First-principles data

compound  symmetry  case  method  remark  result
gaseous OAc  -  name: the neutral radical of the acetato ligand  ωB97M-V//ωB97X-D3(BJ)  -  O(2p) character of the hole left by vertical ionisation 84 %; C(2p) character of the hole left by vertical ionisation 11 %; r.m.s. radius of the orbital that loses an electron on vertical ionisation 1.4 Å
Si52N56H16 model of Si-rich a-SiN:H with 13% hydrogen content  -  reaction Si-H + HF → Si-F + H2 of one molecule with one Si-H bond, at one 1.47 Å bond picked as typical, with the attacked Si bonded to 1 H and 3 N, and the leaving H to 1 Si  rev-vdW-DF2 on r2SCAN+rVV10 geometries  barely checked against measurements; the glass is a bond-switching model; probably about 0.2 eV too low, to judge by coupled cluster on molecules  barrier height ΔE‡ relative to the infinitely separated molecule and glass 1.10 eV; transition-state energy above the molecule's lowest state beside the bond 0.79 eV
reaction SiBr* → Br* + Si* on Si-terminated C49-TiSi2(021) (axes a < c < b)  -  -  harmonic transition-state theory on rev-vdW-DF2  this method missed its lab check on barriers  lg(k_fwd/s⁻¹) at 200 °C 6.5; lg(k_fwd/s⁻¹) at 300 °C 7.6; lg(k_fwd/s⁻¹) at 400 °C 8.3; common logarithm of the rate constant of the back reaction in s⁻¹ per site, at 300 °C and unit coverages 5.5
Al adatom on Al/Ni-terminated D513 Ni2Al3(11-20)  -  ideal cut  r2SCAN + transition-state theory with r2SCAN vibrations  this method missed its lab check on pure metals' adatoms; its lowest form is Al on Ni's site plus Ni adatom; this ideal face wouldn't be stable in equilibrium  lg D_defect (D in cm²/s, 300 °C, along [001]) -7.4
amorphous InGaZnO4 (a-InGaZnO4)  -  Zn atom (bonded to 3 O; to 4 O without the defect; 2.10 Å from the defect) at an O vacancy (charge 0; the missing O was bonded to 2 Ga and 1 Zn; nearest metals In at 2.1 Å, Zn at 2.1 Å, Ga at 2.2 Å, Ga at 2.9 Å and In at 3.2 Å)  LAK on r2SCAN geometries  such values missed their lab check; a learned potential made the glass  ⁶⁷Zn quadrupolar coupling constant C_Q 12.6 MHz
AlMe3 adsorbed on AlN(10-10), with one F on each top Al and one H on each top N  -  coverage 1.08 per nm², intact  HSE06-D3//r2SCAN+rVV10  not checked against measurements  binding energy relative to ½ Al2Me6(g) (negative = more stable than the free dimer) -0.46 eV
baddeleyite (ZrO2)  -  carbon at an interstitial site (C_i), charge +1, spin 1/2, about C1 symmetry, nucleus: Zr with 7 O at 2.07 to 2.37 Å and 1 C at 2.34 Å, 2.34 Å from the atom with the most spin  r2SCAN on HSE06 geometries  this charge is never the stable one; the isotropic part lacks core polarization; in a test radical the isotropic part was over 25% off the all-electron value  b(⁹¹Zr) (axial hf coupling, A∥ = a + 2b) -0.66 MHz
monoclinic HfO2 (P21/c)  -  clamped to the polar phase's (001) plane at +1% biaxial strain, in its own lowest orientation  HSE06 on r2SCAN+rVV10 geometries  not checked against measurements  total energy difference with respect to the Pca2_1 ferroelectric film -60.8 meV per formula unit
Pca2₁ ZrO2 with Sc on 6.25% and Ta on 6.25% of the cation sites  -  stress-free, one quasi-random Zr28Sc2Ta2O64 cell, single domain, axis 1 the long one and 3 along the polarization as counted from fluorite  LDA  not checked against measurements  elastic tensor component C44 86 GPa; elastic tensor component C55 93 GPa; elastic tensor component C66 130 GPa
a free-standing (101) film of 6 cation layers cut from tetragonal (P42/nmc) HfO2  -  indexed on a 3.6 × 3.6 × 5.2 Å cell, bare, doped with 1 Nb for Hf and 1 N for O per 45 Å² cell, dopants in the outermost cation layer  LDA on r2SCAN+rVV10 geometries  not checked against measurements; the doped film is only metastable  solution energy (taking up monoclinic NbON and giving off monoclinic HfO2) 0.361 eV per Nb; change in vacuum-level discontinuity on dopant incorporation (surface near the dopants minus remote surface) -0.08 eV
alpha-BiLi  -  -  r2SCAN + Boltzmann transport with electron-phonon scattering  this method missed its lab check  phonon-limited electrical resistivity along a at 295 K 9.63 micro-ohm cm; ρc(295 K), phonon-limited 24.6 micro-ohm cm; phonon-limited electrical resistivity at 295 K from the direction-averaged conductivity 12.1 micro-ohm cm; phonon-limited electron mean free path at 295 K, calculated as ρλ divided by the phonon-limited resistivity 8.11 nm
C dangling bond (backed by three Si, a C adatom on the hollow site) near the interface of SiO2 on the polar faces of 4H-SiC (model 4)  -  0.5 Å into the amorphous SiO2 from interface 1, the Si face, (0001), of 4H-SiC against SiO2, total charge 0, reaction: C• + H2 → C-H + H  LC-ωPBE  one path at one site in one model; the released atom ends up bonded, not free; the same calculation in HSE06 missed its lab check  initial-state energy relative to the isolated neutral dangling bond and gas-phase H2 0.11 eV; ETS relative to neutral DB + H2(g) 0.63 eV; final-state energy relative to the isolated neutral dangling bond and gas-phase H2 -2.49 eV; reaction energy for infinitely separated reactants and products -0.20 eV
B-Ta2O5  C2/c, monoclinic  germanium at the tantalum position (GeTa)  r2SCAN with HSE06 band edges  the carriers may be the host's own; a charge may not be stable; a further charge may be stable; this method missed its lab check  highest thermodynamically stable charge state 1 e
cyclo[C(CH2CH3)(SiCl)CHCHCHCH]* → cyclo[C(CH2CH3)(Si)CHCHCHCH]* + Cl* on CsCl-type RuSi(110) with mixed Ru/Si termination  -  -  optB88-vdW//rev-vdW-DF2  the same calculation in rev-vdW-DF2 missed its lab check  transition-state energy relative to the adsorbed reactant 0.76 eV
atomic Rh adsorbed on Rh(111) precovered with 9.9 AlCl per nm²  -  1.01 nm² cell  rev-vdW-DF2  this method missed its lab check on clean surfaces  formation energy with solid elemental Rh as reference 0.46 eV; change in E_ads with respect to the pristine surface (positive = less strongly bound) -1.09 eV
Ge_Co defect 3.8 Å beneath the Si-terminated (111) surface of CoSi2  -  -  BEEF-vdW on rescaled rev-vdW-DF2 geometries  the same calculation in rev-vdW-DF2 missed its lab check on pure metals; the thin clean slab is slightly more stable with its upper planes slid  substitution energy of Ge for Co relative to solid Ge and ferromagnetic bulk Co 2.42 eV